Calculated properties

In2GaSe3, sheet
functional: PET-MAD-S 1.6 (machine-learned potential)
formation enthalpy: -0.65 eV atom⁻¹